{"compound": "Ag3Au2 (100) surface", "space_group": "Fdd2, No. 43", "system": "d_slab = 9.7 Å", "method": "hybrid DFT (HSE06)", "remark": "doubtful: it includes the strain energy of another functional's geometry", "specific surface energy [J/m²]": 0.7}
{"compound": "elemental selenium (100) surface", "space_group": "Cmcm, No. 63", "system": "d_slab = 12.4 Å", "measured": "Se (P3121): mean surface energy 0.291 J/m² (sessile drop)", "method": "PBEsol+D3(BJ)", "remark": "doubtful: it includes the strain energy of another functional's geometry", "specific surface energy [J/m²]": 0.6}
{"compound": "LaNbOP (100) surface", "space_group": "P4/nmm, No. 129", "system": "d_slab = 12.0 Å", "method": "DFT (r2SCAN)", "specific surface energy [J/m²]": 1.5}
{"compound": "HfIn2", "space_group": "I41/amd", "system": "(001) surface, 6.7 Å film", "method": "DFT-PBEsol", "specific surface energy [J/m²]": 1.3}
{"compound": "La2Pd2Te (100) surface", "space_group": "P4/mbm, No. 127", "system": "d_slab = 3.9 Å", "method": "DFT (r2SCAN)", "remark": "doubtful: it includes the strain energy of another functional's geometry", "specific surface energy [J/m²]": 1.0}
{"compound": "Pb7S5Se2 (110) surface", "space_group": "P-1, No. 2", "system": "d_slab = 8.2 Å", "method": "SG4", "remark": "doubtful: it includes the strain energy of another functional's geometry", "specific surface energy [J/m²]": 0.4}
{"compound": "FeTi2 (110) surface", "space_group": "I4/mmm, No. 139", "system": "d_slab = 12.5 Å", "method": "rMS-RPBEl", "remark": "doubtful: it includes the strain energy of another functional's geometry", "specific surface energy [J/m²]": 2.1}
{"compound": "Cu2Hf3Ru (110) surface", "space_group": "P4/mmm, No. 123", "system": "d_slab = 9.1 Å", "method": "optB88-vdW", "remark": "doubtful: it includes the strain energy of another functional's geometry", "specific surface energy [J/m²]": 2.0}
{"compound": "NbPt2", "space_group": "Immm", "system": "(110) surface, 4.6 Å film", "method": "MACE-MPA-0 (machine-learned potential)", "remark": "doubtful", "specific surface energy [J/m²]": 1.7}
{"compound": "Ag3KTe2 (100) surface", "space_group": "C2/m, No. 12", "system": "d_slab = 15.7 Å", "method": "PET-MAD-S 1.6+D3(BJ) (machine-learned potential)", "specific surface energy [J/m²]": 0.6}
{"compound": "Rh2Sn (110) surface", "space_group": "Pnma, No. 62", "system": "d_slab = 10.0 Å", "method": "hybrid DFT (HSE06)", "remark": "doubtful: it includes the strain energy of another functional's geometry", "specific surface energy [J/m²]": 1.8}
{"compound": "Ba3OSi (001) surface", "space_group": "Pnma, No. 62", "system": "d_slab = 14.8 Å", "method": "DFT-PBEsol", "specific surface energy [J/m²]": 0.5}
{"compound": "Al4Co3 (11-20) surface", "space_group": "R3m, No. 160", "system": "d_slab = 6.8 Å", "method": "WC", "remark": "doubtful: it includes the strain energy of another functional's geometry", "specific surface energy [J/m²]": 1.8}
{"compound": "InSc2Zr (100) surface", "space_group": "I-4m2, No. 119", "system": "d_slab = 6.5 Å", "method": "DFT (r2SCAN)", "specific surface energy [J/m²]": 1.4}
{"compound": "FePd5", "space_group": "Cmmm", "system": "(010) surface, 11.4 Å film", "method": "DFT (r2SCAN)", "remark": "doubtful: it includes the strain energy of another functional's geometry", "specific surface energy [J/m²]": 1.6}
{"compound": "Sc3AgIn2", "space_group": "P4/mmm", "system": "(110) surface, 9.5 Å film", "method": "PET-MAD-S 1.6 (machine-learned potential)", "specific surface energy [J/m²]": 1.2}
{"compound": "AgGeSc (11-20) surface", "space_group": "P-6m2, No. 187", "system": "d_slab = 4.3 Å", "method": "DFT-PBEsol", "specific surface energy [J/m²]": 1.3}
{"compound": "AuFeSb4 (010) surface", "space_group": "P21/c, No. 14", "system": "d_slab = 12.8 Å", "method": "MS0", "remark": "doubtful: it includes the strain energy of another functional's geometry", "specific surface energy [J/m²]": 0.6}
{"compound": "Cl4IRb5 (100) surface", "space_group": "C2/m, No. 12", "system": "d_slab = 6.8 Å", "method": "DFT-PBEsol", "specific surface energy [J/m²]": 0.3}
{"compound": "CGaHfTa (11-20) surface", "space_group": "P-3m1, No. 164", "system": "d_slab = 7.9 Å", "method": "DFT (r2SCAN)", "specific surface energy [J/m²]": 2.5}
{"compound": "IrRu3 (10-10) surface", "space_group": "P63/mmc, No. 194", "system": "d_slab = 9.3 Å", "method": "vdW-DF3-opt1", "remark": "doubtful: it includes the strain energy of another functional's geometry", "specific surface energy [J/m²]": 3.4}
{"compound": "AuNiSn4 (101) surface", "space_group": "P4/mmm, No. 123", "system": "d_slab = 11.2 Å", "method": "hybrid DFT (HSE06)", "remark": "doubtful: it includes the strain energy of another functional's geometry", "specific surface energy [J/m²]": 0.5}
{"compound": "NTiZr (010) surface", "space_group": "C2/m, No. 12", "system": "d_slab = 9.5 Å", "method": "DFT (r2SCAN)", "specific surface energy [J/m²]": 2.3}
{"compound": "Ba2CuNi (11-20) surface", "space_group": "R3m, No. 160", "system": "d_slab = 4.3 Å", "method": "MACE-MPA-0 (machine-learned potential)", "specific surface energy [J/m²]": 0.4}